* double perovskite Ca2NiO6W(0 1 0) slab, 11.0 Å thick film: HSEsol (remark: doubtful: it includes the strain energy of another functional's geometry) surface energy 1.47 J/m^2